Calculated properties

tetragonal K2PdCl4(100)/cubic Ge(111); r²SCAN+rVV10; ideal work of separation 0.286 J m⁻²; closest atomic contact across the interface 3.30 Å; interface dipole potential step ΔV -1.50 eV
Pb(111) on NaTaO3(001); r²SCAN+rVV10 (remark: this method failed a lab check: a work of adhesion's change between two substrates); ideal work of separation 0.390 J m⁻²; metal–substrate work of adhesion W_a (not exceeding 2σ_metal) 0.391 J m⁻²; contact angle θ 99.2 deg
β-YSF(0001)/hexagonal In2Se3(10-10); r²SCAN+rVV10; ideal work of separation 0.719 J m⁻²; closest atomic contact across the interface 2.12 Å; interface dipole potential step ΔV 0.240 eV
Fd-3m Ag2MoO4(110) on F-43m CdTe(110); r²SCAN+rVV10; ideal work of separation 0.602 J m⁻²; closest atomic contact across the interface 2.20 Å; interface dipole potential step ΔV 0.514 eV
orthorhombic MgB7(001)/orthorhombic AlGaN2(010) [wurtzite (10-10)]; r²SCAN+rVV10; ideal work of separation 2.56 J m⁻²; closest atomic contact across the interface 1.46 Å; interface dipole potential step ΔV 0.130 eV
Fd-3m LaMg2(111) on Fm-3m Cu(111), fit 3; r²SCAN+rVV10; ideal work of separation 2.49 J m⁻²; closest atomic contact across the interface 2.56 Å; work function of LaMg2 minus that of Cu -1.76 eV
cubic CaO(100)/orthorhombic LiC(101); r²SCAN+rVV10; ideal work of separation 0.693 J m⁻²; closest atomic contact across the interface 1.88 Å; interface dipole potential step ΔV -0.826 eV
cubic C(100)/orthorhombic Cs2Se3(010); r²SCAN+rVV10; ideal work of separation 0.349 J m⁻²; closest atomic contact across the interface 3.21 Å; interface dipole potential step ΔV 1.57 eV
cubic RuAl(100)/monoclinic Bi2Se3O10(11-1); r²SCAN+rVV10 (remark: this method failed a lab check: work of separation); ideal work of separation 2.15 J m⁻²
Fd-3m PrMg2(100) on C2/m AlNbO4(001); r²SCAN+rVV10 (remark: this method failed a lab check: work of separation); ideal work of separation 1.10 J m⁻²
orthorhombic ScAlN2(010) [wurtzite (10-10)]/cubic BaSnO3(110); r²SCAN+rVV10; ideal work of separation 1.72 J m⁻²; closest atomic contact across the interface 2.18 Å; interface dipole potential step ΔV -0.997 eV
cubic ZrN(100)/fcc Au(100); r²SCAN+rVV10; ideal work of separation 2.23 J m⁻²; closest atomic contact across the interface 2.79 Å; work function of ZrN minus that of Au -3.01 eV
trigonal Cs2PtC2(10-10)/tetragonal CuGaS2(110), coincidence cell 2; r²SCAN+rVV10; ideal work of separation 0.293 J m⁻²; closest atomic contact across the interface 3.47 Å; interface dipole potential step ΔV -1.91 eV
CuAu(101) on Ta2O5(111); r²SCAN+rVV10 (remark: this method failed a lab check: a work of adhesion's change between two substrates); ideal work of separation 0.700 J m⁻²; metal–substrate work of adhesion W_a (not exceeding 2σ_metal) 0.700 J m⁻²; contact angle θ 120 deg
rock-salt MgO(100)/rhombohedral NaScO2(10-14); r²SCAN+rVV10; ideal work of separation 0.573 J m⁻²; closest atomic contact across the interface 2.28 Å; interface dipole potential step ΔV 0.129 eV
tetragonal Ta2Ni(110)/orthorhombic SrCaSn(001); r²SCAN+rVV10 (remark: this method failed a lab check: work of separation); ideal work of separation 2.33 J m⁻²